Calculated properties

r²SCAN predicts that an O atom (neighbours Ga at 1.80 Å (which has 4 O), Zn at 1.87 Å (4 O), In at 2.20 Å (6 O); 3.53 Å from the defect) at an O vacancy (charge 0; the missing O was bonded to 1 Ga and 2 Zn; nearest metals Zn at 1.8 Å, Zn at 2.4 Å, Ga at 3.5 Å, Zn at 3.6 Å and Zn at 3.6 Å) in amorphous InGaZnO4 (remark: such values missed their lab check; a learned potential made the glass; it may ionize in a larger cell; includes a lasting rearrangement of the glass) has a quadrupole coupling C_Q of ¹⁷O of 4.17 MHz and a field-gradient asymmetry η of 0.82. HSE06 on r²SCAN geometries gives an O atom (bonded to 4 Zn at 1.93 to 2.00 Å) in amorphous 1:3:2 indium-gallium-zinc oxide (defect-free, quenched sample 7) (remark: such values missed their lab check; a learned potential made the glass) a quadrupole coupling C_Q of ¹⁷O of -1.80 MHz. LAK on r²SCAN geometries gives an O atom (bonded to 2 In and 1 Ga; 2.90 Å from the defect) at an O vacancy holding one H (charge +1; as H on metal; the missing O was bonded to 1 In and 2 Ga; nearest metals In at 1.9 Å, Ga at 2.4 Å, Ga at 2.7 Å, Zn at 3.2 Å and Zn at 3.3 Å) in amorphous 2:1:1 indium-gallium-zinc oxide (remark: such values missed their lab check; a learned potential made the glass) a quadrupole coupling C_Q of ¹⁷O of -3.82 MHz. LAK on r²SCAN geometries gives an O atom (bonded to 3 In and 1 Zn; 3.88 Å from the defect) at an O vacancy holding two H (charge +2; as one H on metal and a hydroxyl; the missing O was bonded to 2 In and 1 Ga; nearest metals Ga at 1.8 Å, In at 2.2 Å, In at 2.4 Å, Ga at 3.4 Å and Zn at 3.5 Å) in amorphous In-Ga-Zn oxide (In:Ga:Zn = 3:1:2) (remark: such values missed their lab check; a learned potential made the glass) a quadrupole coupling C_Q of ¹⁷O of -2.23 MHz. r²SCAN with semicore states gives an O atom (bonded to 1 In and 2 Ga at 1.83 to 2.14 Å) in amorphous 3:1:1 indium-gallium-zinc oxide (defect-free, quenched sample 2) (remark: such values missed their lab check; a learned potential made the glass) a quadrupole coupling C_Q of ¹⁷O of 4.67 MHz. LAK on r²SCAN geometries predicts that an O atom (of a hydroxyl; neighbours Ga at 1.84 Å (which has 4 O), Ga at 2.10 Å (5 O); H at 1.003 Å; 1.0 Å from the defect) at interstitial H (charge -1; as a hydroxyl; nearest metals Ga at 2.5 Å, Ga at 2.5 Å, Ga at 2.8 Å, Ga at 3.0 Å and Ga at 3.0 Å) in amorphous Ga2O3 (remark: such values missed their lab check; a learned potential made the glass; metals trap two of the electrons, and in HSE06 such forms are almost never as stable as charge +1; includes a lasting rearrangement of the glass) has a quadrupole coupling C_Q of ¹⁷O of 6.16 MHz and a field-gradient asymmetry η of 0.63. HSE06 on r²SCAN geometries gives an O atom (bonded to 2 In, 1 Ga and 1 Zn at 1.82 to 2.25 Å) in amorphous 4:2:3 indium-gallium-zinc oxide (defect-free, quenched sample 2) (remark: such values missed their lab check; a learned potential made the glass) a quadrupole coupling C_Q of ¹⁷O of -2.68 MHz. r²SCAN gives an O atom (bonded to 3 In; 2.48 Å from the defect) at interstitial H (charge -1; as H on metal; nearest metals In at 2.0 Å, In at 2.0 Å, In at 2.5 Å, In at 3.0 Å and Zn at 3.1 Å) in amorphous 10:1:1 indium-gallium-zinc oxide (remark: such values missed their lab check; a learned potential made the glass; usually not the lowest form at this charge) a quadrupole coupling C_Q of ¹⁷O of 7.07 MHz and a field-gradient asymmetry η of 0.41. HSE06 on r²SCAN geometries predicts that an O atom (bonded to 2 In and 2 Zn; 2.84 Å from the defect) at an O vacancy holding one H (charge +1; as H on metal; the missing O was bonded to 4 Zn; nearest metals Zn at 1.7 Å, Zn at 2.0 Å, Zn at 2.4 Å, Zn at 2.6 Å and Zn at 3.4 Å) in amorphous indium-zinc oxide (1:3 In:Zn) (remark: such values missed their lab check; a learned potential made the glass; includes a lasting rearrangement of the glass) has a quadrupole coupling C_Q of ¹⁷O of -2.96 MHz. HSE06 on r²SCAN geometries gives an O atom (bonded to 2 In and 1 Ga; 3.32 Å from the defect) at interstitial H (charge +1; as a hydroxyl; nearest metals Zn at 2.3 Å, Ga at 2.4 Å, Ga at 2.7 Å, Zn at 2.9 Å and Zn at 3.1 Å) in amorphous 1:1:2 indium-gallium-zinc oxide (remark: such values missed their lab check; a learned potential made the glass; includes a lasting rearrangement of the glass) a quadrupole coupling C_Q of ¹⁷O of 5.28 MHz. r²SCAN predicts that an O atom (bonded to 1 In and 2 Ga at 1.83 to 2.12 Å) in amorphous 2:2:1 indium-gallium-zinc oxide (defect-free, quenched sample 7) (remark: such values missed their lab check; a learned potential made the glass) has a quadrupole coupling C_Q of ¹⁷O of 4.55 MHz and a field-gradient asymmetry η of 0.30. LAK on r²SCAN geometries gives an O atom (bonded to 1 In, 1 Ga and 1 Zn; 3.11 Å from the defect) at an O vacancy (charge +2; the missing O was bonded to 1 In, 1 Ga and 2 Zn; nearest metals Zn at 2.0 Å, Ga at 2.1 Å, In at 2.3 Å, Zn at 2.8 Å and Zn at 3.0 Å) in amorphous In-Ga-Zn oxide (In:Ga:Zn = 5:1:6) (remark: such values missed their lab check; a learned potential made the glass) a quadrupole coupling C_Q of ¹⁷O of 4.94 MHz. HSE06 on r²SCAN geometries gives an O atom (bonded to 1 In, 1 Ga and 2 Zn; 3.04 Å from the defect) at interstitial H (charge -1; as H on metal; nearest metals Zn at 1.7 Å, Zn at 1.7 Å, Ga at 2.6 Å, Zn at 2.7 Å and Ga at 3.0 Å) in amorphous In-Ga-Zn oxide (In:Ga:Zn = 1:3:6) (remark: such values missed their lab check; a learned potential made the glass; usually not the lowest form at this charge) a quadrupole coupling C_Q of ¹⁷O of -1.35 MHz. LAK on r²SCAN geometries predicts that an O atom (bonded to 3 In; 2.56 Å from the defect) at an O vacancy holding one H (charge -1; as H on metal; the missing O was bonded to 3 In; nearest metals In at 1.5 Å, In at 2.1 Å, In at 2.4 Å, Zn at 2.4 Å and In at 3.6 Å) in amorphous indium-zinc oxide (2:1 In:Zn) (remark: such values missed their lab check; a learned potential made the glass; it may ionize in a larger cell; metals trap two of the electrons, and in HSE06 such forms are almost never as stable as charge +1; includes a lasting rearrangement of the glass) has a quadrupole coupling C_Q of ¹⁷O of 5.19 MHz.